Calculated properties

- reduced-density amorphous InGaZnO4 (ρ = 5.24 g cm⁻³), O atom (bonded to 1 In, 1 Ga and 1 Zn; 3.63 Å from the defect) at an O vacancy (charge +2; the missing O was bonded to 1 Ga and 3 Zn; nearest metals Zn at 1.8 Å, Ga at 2.0 Å, Zn at 2.8 Å, Zn at 2.8 Å and In at 3.5 Å): HSE06 on r2SCAN geometries (remark: such values missed their lab check; a learned potential made the glass; includes a lasting rearrangement of the glass) ¹⁷O quadrupole coupling constant (C_Q) 5.18 MHz
- In-Ga-O in the amorphous phase (In:Ga at. ratio 3:1), O atom (bonded to 2 In and 1 Ga; 2.33 Å from the defect) at an O vacancy (charge +2; the missing O was bonded to 3 In and 1 Ga; nearest metals In at 2.2 Å, Ga at 2.3 Å, In at 2.3 Å, In at 2.8 Å and Ga at 3.1 Å): LAK on r2SCAN geometries (remark: such values missed their lab check; a learned potential made the glass) ¹⁷O quadrupole coupling constant (C_Q) 4.96 MHz
- amorphous phase of In-Ga-Zn-O with 2:1:2 cation stoichiometry, O atom (bonded to 2 In and 1 Zn; 3.45 Å from the defect) at interstitial H (charge +1; as a hydroxyl; nearest metals In at 2.5 Å, Ga at 2.7 Å, In at 2.7 Å, In at 2.9 Å and Ga at 2.9 Å): LAK on r2SCAN geometries (remark: such values missed their lab check; a learned potential made the glass) ¹⁷O quadrupole coupling constant (C_Q) -4.44 MHz
- Ga-Zn-O in the amorphous phase (Ga:Zn at. ratio 1:5), O atom (bonded to 1 Ga and 3 Zn at 1.89 to 2.08 Å), quenched, defect-free, sample ID 2: LAK on r2SCAN geometries (remark: such values missed their lab check; a learned potential made the glass) ¹⁷O quadrupole coupling constant (C_Q) -2.13 MHz
- amorphous phase of In-Ga-Zn-O with 5:1:3 cation stoichiometry, O atom (bonded to 4 Zn at 1.94 to 2.03 Å), quenched, defect-free, sample ID 3: DFT-r2SCAN (remark: such values missed their lab check; a learned potential made the glass) ¹⁷O quadrupole coupling constant (C_Q) 3.21 MHz, EFG asymmetry parameter η 0.71
- In-Zn-O in the amorphous phase (In:Zn at. ratio 5:1), O atom (bonded to 3 In; 3.89 Å from the defect) at interstitial H (charge -1; as H on metal; nearest metals In at 1.9 Å, In at 1.9 Å, Zn at 2.8 Å, Zn at 2.9 Å and In at 3.1 Å): LAK on r2SCAN geometries (remark: such values missed their lab check; a learned potential made the glass; usually not the lowest form at this charge; includes a lasting rearrangement of the glass) ¹⁷O quadrupole coupling constant (C_Q) 4.25 MHz
- amorphous phase of In-Ga-Zn-O with 3:1:2 cation stoichiometry, O atom (bonded to 1 In and 3 Zn; 3.71 Å from the defect) at an O vacancy (charge 0; the missing O was bonded to 2 In and 1 Ga; nearest metals Ga at 1.5 Å, In at 1.8 Å, In at 2.5 Å, Ga at 3.4 Å and Zn at 3.5 Å): DFT-r2SCAN (remark: such values missed their lab check; a learned potential made the glass) ¹⁷O quadrupole coupling constant (C_Q) 2.81 MHz, EFG asymmetry parameter η 0.77
- amorphous phase of In-Ga-Zn-O with 2:2:1 cation stoichiometry, O atom (bonded to 2 Ga and 1 Zn; 2.95 Å from the defect) at interstitial H (charge +1; as a hydroxyl; nearest metals Ga at 2.3 Å, Ga at 2.3 Å, Zn at 2.4 Å, Zn at 2.5 Å and In at 2.6 Å): DFT-r2SCAN (remark: such values missed their lab check; a learned potential made the glass; includes a lasting rearrangement of the glass) ¹⁷O quadrupole coupling constant (C_Q) 6.59 MHz, EFG asymmetry parameter η 0.69
- amorphous phase of In-Ga-Zn-O with 2:1:1 cation stoichiometry, O atom (bonded to 2 In and 1 Ga at 1.83 to 2.15 Å), quenched, defect-free, sample ID 7: LAK on r2SCAN geometries (remark: such values missed their lab check; a learned potential made the glass) ¹⁷O quadrupole coupling constant (C_Q) 4.25 MHz
- In-Zn-O in the amorphous phase (In:Zn at. ratio 1:3), O atom (bonded to 1 In and 3 Zn; 3.36 Å from the defect) at an O vacancy (charge +2; the missing O was bonded to 4 Zn; nearest metals Zn at 2.4 Å, Zn at 2.5 Å, Zn at 2.6 Å, Zn at 2.6 Å and Zn at 3.3 Å): HSE06 on r2SCAN geometries (remark: such values missed their lab check; a learned potential made the glass; includes a lasting rearrangement of the glass) ¹⁷O quadrupole coupling constant (C_Q) 1.72 MHz
- amorphous phase of In-Ga-Zn-O with 3:1:1 cation stoichiometry, O atom (bonded to 1 In, 1 Ga and 1 Zn at 1.83 to 2.06 Å), quenched, defect-free, sample ID 3: HSE06 on r2SCAN geometries (remark: such values missed their lab check; a learned potential made the glass) ¹⁷O quadrupole coupling constant (C_Q) 5.90 MHz
- amorphous In-Ga oxide (In:Ga = 1:1), O atom (bonded to 3 In and 1 Ga; 2.77 Å from the defect) at an O vacancy holding one H (charge +1; as H on metal; the missing O was bonded to 2 In and 2 Ga; nearest metals In at 2.2 Å, Ga at 2.4 Å, Ga at 2.4 Å, In at 2.8 Å and Ga at 3.4 Å): HSE06 on r2SCAN geometries (remark: such values missed their lab check; a learned potential made the glass) ¹⁷O quadrupole coupling constant (C_Q) 2.57 MHz